Within GGA-PBE, the (100) surface of AlGaAs2 (P-4m2) (10.2 Å film) is found to have an ionization energy of 5.1 eV.